Computed values

r2SCAN gives tetragonal zinc cobalt oxide (ZnCo2O4) [P4_122] a largest atomic moment of 2.67 μB, a magnetisation of 0.00 T and a lead of parallel spins over the best other order of -30 meV per magnetic atom. r2SCAN gives hexagonal chromium phosphide (CrP) [P-6m2] a shear modulus of 141 GPa and a Young's modulus of 346 GPa. r2SCAN predicts that orthorhombic yttrium ruthenium boride (Y2RuB6) [Pbam] has a bulk modulus of 206 GPa. Boltzmann equation in PET-MAD, on a structure that the potential relaxed and DFT didn't gives rhombohedral O6P2Sn [R-3] (temperature: 300, grain: 20) a share of the lattice thermal conductivity that is tunnelling between modes at 300 K by the Boltzmann equation in a learned potential of 1.52 %, a share of the heat-carrying phonons' scattering that is by four-phonon collisions at 300 K by the Boltzmann equation in a learned potential of 9.2 %, a free path beyond which half of the heat is carried at 300 K by the Boltzmann equation in a learned potential of 47.7 nm, a lattice thermal conductivity along a at 300 K by the Boltzmann equation in a learned potential of 12.98 W/(m K), a lattice thermal conductivity along b at 300 K by the Boltzmann equation in a learned potential of 12.98 W/(m K) and a lattice thermal conductivity along c at 300 K by the Boltzmann equation in a learned potential of 13.55 W/(m K). Meep, on r2SCAN with the gap of HSE06 predicts that tetragonal Cd2Li14Mg4Si7Te28Zn [I-4] (gap: HSE06, wavelength: 248, period: 100, width: 30, height: 150) has a wire-grid transmittance at 248 nm of 41 %. r2SCAN+U predicts that triclinic CuF6Ge [P-1] has an energy of formation of -2.4 eV/atom. r2SCAN gives a rhombohedral Hf3N16Sc8ZnZr4(10-14) slab [R-3m] a surface energy of 1.5 J/m2. strained cells' levels (r2SCAN, without spin-orbit coupling) gives sulvanite-type Cu3TaSe4 [P-43m] (temperature: 900, bands: hse06, carriers: electrons, doping: 19) an electrons' deformation potential of 2.5 eV.